With r2SCAN+SOC, we obtain for tetragonal Fe4PdPt5 (P4/mmm, No. 123) a magnetocrystalline anisotropy coefficient of 6.96 MJ/m³ and a MCA energy of 1.5 meV per magnetic atom. With r2SCAN+SOC, we obtain for rhombohedral ScTiV2O6 (R3, No. 146) a magnetocrystalline anisotropy coefficient of -0.20 MJ/m³ and a MCA energy of -0.066 meV per magnetic atom.